| Formula | Symmetry | Theory | Average volume per atom [Å^3/atom] |
|---|---|---|---|
| GeSi2O6 | C2 | PBE | 14 |